Computed values

monoclinic Hg2Cu3S2Cl3 in C2/m, no. 12 (gap: HSE06, wavelength: 589, thickness: 500) was studied in r2SCAN+rVV10 with independent particles and HSE06's gap, at long wavelengths, where its long-wavelength refractive index (IPA) equals 2.40 and its long-wavelength birefringence in the independent-particle approximation equals 0.239.
Within r2SCAN with independent particles and G0W0's gap, at long wavelengths, Na3PSe4 in P-421c (gap: G0W0, wavelength: 365, thickness: 500) is found to have a long-wavelength refractive index (IPA) of 2.11 and a long-wavelength birefringence in the independent-particle approximation of 0.008.